Simulation summary

With rev-vdW-DF2, we obtain for the reaction hfac* → CF2C(O)CHC(CF3)O* + F* on Al-terminated θ-CuAl2(001) (hfac: hexafluoroacetylacetonate) a C-F distance in the transition state (breaking bond) of 1.66 Å, a magnitude of the transition state's imaginary frequency (rigid slab) of 376 cm-1, a net Bader charge on the adsorbate in the transition state of -2.86 e and a zero-point correction to the forward barrier of -0.02 eV.
With rev-vdW-DF2, we obtain for the surface reaction CF2O_ads → CFO_ads + F_ads on single-crystal Ru(0001) a C-F distance in the transition state (breaking bond) of 1.50 Å, a magnitude of the transition state's imaginary frequency (rigid slab) of 50 cm-1, a net Bader charge on the adsorbate in the transition state of -0.85 e and a zero-point correction to the forward barrier of -0.02 eV.
Calculations on CF* → C* + F* on Ir(211) with rev-vdW-DF2 yield a C-F distance in the transition state (breaking bond) of 1.88 Å, a magnitude of the transition state's imaginary frequency (rigid slab) of 311 cm-1, a net Bader charge on the adsorbate in the transition state of -0.84 e and a zero-point correction to the forward barrier of -0.07 eV.
With rev-vdW-DF2, we obtain for the surface reaction CF2O_ads → CFO_ads + F_ads on single-crystal Cu(111) a C-F distance in the transition state (breaking bond) of 1.69 Å, a magnitude of the transition state's imaginary frequency (rigid slab) of 210 cm-1, a net Bader charge on the adsorbate in the transition state of -0.96 e and a zero-point correction to the forward barrier of -0.08 eV.
With rev-vdW-DF2, we obtain for the reaction CH3F* → CH3* + F* on Al-terminated RuAl(100) (remark: a structure isn't fully relaxed) a C-F distance in the transition state (breaking bond) of 1.81 Å, a magnitude of the transition state's imaginary frequency (rigid slab) of 391 cm-1, a net Bader charge on the adsorbate in the transition state of -0.53 e and a zero-point correction to the forward barrier of -0.10 eV.
Calculations on the surface reaction CF3_ads → CF2_ads + F_ads on single-crystal Rh(211) with rev-vdW-DF2 yield a C-F distance in the transition state (breaking bond) of 1.90 Å, a magnitude of the transition state's imaginary frequency (rigid slab) of 276 cm-1, a net Bader charge on the adsorbate in the transition state of -0.49 e and a zero-point correction to the forward barrier of -0.03 eV.
With rev-vdW-DF2, we obtain for *CH3F → *CH3 + *F on Mo3Si(110) (Si-terminated) (remark: a structure isn't fully relaxed) a C-F distance in the transition state (breaking bond) of 1.96 Å, a magnitude of the transition state's imaginary frequency (rigid slab) of 313 cm-1, a net Bader charge on the adsorbate in the transition state of -0.53 e and a zero-point correction to the forward barrier of -0.12 eV.